1. near-interface O vacancy in HfO₂/Ge(001), in a-HfO₂ at a distance of 5.7 Å from interface 1, where the upper Ge(001) surface meets HfO₂, at a position bonded to 3 Hf: HISS (remark: one site in one model; shallow levels aren't counted; a lower structure may be missing) stable charge across the gap of Ge 2 e
2. H_i close to the Ge(001)–Al₂O₃ boundary, 2.2 Å into the Ge from interface 2, the lower (001) face of Ge against Al2O3, bonded to 1 O at charge +1, bonded to 1 Ge at charge -1: TASK (remark: one site in one model; shallow levels aren't counted; its depth differs with its charge) stable charge across the gap of Ge 1 e
3. Ge dangling bond (backed by two Ge and one O) with added O near the interface of GeO2 on Ge(001), z = 0.8 Å into Ge, with z = 0 at interface 1: r2SCAN meta-GGA (remark: one site in one model; shallow levels aren't counted; a lower structure may be missing; the passivant also bonds to other atoms; its depth differs with its charge) stable charge across the gap of Ge -1 e